{"compound": "As4 Be1 Cd1 Sn2", "space_group": "I-42m", "method": "r2SCAN+rVV10 shifted to the HSE06 gap", "theoretical E_onset − Eg [eV]": 0.08, "direct optical absorption onset E_onset at 10 μm⁻¹ [eV]": 1.84, "direct-transition absorption coefficient α(589 nm) [per μm]": 20, "η_max of an ideal 0.5 μm thick solar cell (direct transitions only) [%]": 20.5}
{"compound": "Ag3 Bi1 Se3", "space_group": "R-3", "method": "r2SCAN shifted to the HSE06 gap + spin-orbit coupling", "refractive index in the long-wavelength limit": 4.01, "optical dielectric constant": 16.1, "n at 589 nm": 3.59, "long-wavelength birefringence": 0.170, "birefringence at a wavelength of 589 nm": 0.716, "direct optical absorption onset E_onset at 1 μm⁻¹ [eV]": 1.22}
{"compound": "Mg1 Mn6 O12 Si1", "space_group": "I4₁/acd", "method": "r2SCAN+U", "closest Si–O contact distance [Å]": 1.62, "closest Mn–O contact distance [Å]": 1.86, "closest Mg–O contact distance [Å]": 2.13}
{"compound": "Cu4 Ni1 Sn1", "space_group": "Pmmn", "method": "DFT-r2SCAN", "bare plasma frequency ωpl [eV]": 6.11, "root mean square (RMS) electron velocity on the Fermi surface [×10⁵ m/s]": 6.63, "ρλ [×10⁻¹⁶ Ω m²]": 9.25, "lowest free-carrier plasma energy [eV]": 5.80, "plasma frequency along the direction where it is highest [eV]": 6.54, "best-axis ρλ [×10⁻¹⁶ Ω m²]": 8.82}
{"compound": "CaHf4S8", "space_group": "R-3m", "method": "DFT-r2SCAN", "g(EF) [per eV per atom]": 0.31}
{"compound": "Au2 P1 Rb1 S4", "space_group": "I222", "method": "r2SCAN+rVV10 shifted to the HSE06 gap", "refractive index along the a axis at 589 nm": 2.60, "index of refraction for b-polarized light (589 nm)": 2.47, "RI at 589 nm (along c)": 2.41}
{"compound": "ordered SrSe₀.₂S₀.₈", "space_group": "C2/m", "method": "r2SCAN+rVV10", "bandgap pressure coefficient αP [meV/GPa]": -41.1, "theoretical V(dE_g/dV) [eV]": 2.16, "theoretical volume deformation potential of the minimum direct band gap [eV]": 1.71, "bulk modulus [GPa]": 52.6}
{"compound": "Sr2In3Ga4Al", "space_group": "P-4m2", "method": "DFT-r2SCAN", "g(EF) [per eV per atom]": 0.22}
{"compound": "Am2Pd2Zn", "space_group": "Immm", "method": "DFT-r2SCAN", "imaginary part of the interband dielectric function at 0.5 eV": 48, "imaginary part of the interband dielectric function at 0.75 eV": 39, "imaginary part of the interband dielectric function at 1 eV": 37, "imaginary part of the interband dielectric function at 1.25 eV": 26, "imaginary part of the interband dielectric function at 1.5 eV": 19, "imaginary part of the interband dielectric function at 2 eV": 15}
{"compound": "Ga1 Pt2 Ta1", "space_group": "P6₃/mmc", "method": "DFT-r2SCAN", "wavelength of the reflectance dip [nm]": 680, "dip reflectance [%]": 39}
{"compound": "B2 Ir5 Mg1 Ti2", "space_group": "P4/mbm", "method": "DFT-r2SCAN", "Fermi-level DOS projected onto Ti 3d orbitals (per eV per Ti atom)": 0.32, "Fermi-level DOS projected onto Ir 5d orbitals (per eV per Ir atom)": 0.17, "Fermi-level DOS projected onto B 2p orbitals (per eV per B atom)": 0.040}
{"compound": "Ba6P2I3Br", "space_group": "C2/m", "method": "r2SCAN+rVV10", "bare plasma frequency ωpl [eV]": 2.85, "root mean square (RMS) electron velocity on the Fermi surface [×10⁵ m/s]": 5.48, "ρλ [×10⁻¹⁶ Ω m²]": 34.2, "lowest free-carrier plasma energy [eV]": 2.60, "plasma frequency along the direction where it is highest [eV]": 3.00, "best-axis ρλ [×10⁻¹⁶ Ω m²]": 31.3}